Calculated properties

compound	case	theory	remark	harm. freq. [1/cm]
(0001) surface of α-quartz SiO2 bearing 9.7 geminal silanols per nm²	band of the symmetric Hf-Cl stretch of Cl bonded to Hf (one mode per cell) at the reacting site after the step O-H* + HfCl4 → O-HfCl3* + HCl, 1.4 nm² supercell	rev-vdW-DF2	such values missed their lab check in r2SCAN+rVV10; the product may have lower forms; less sure, as it couples to atoms that were held	351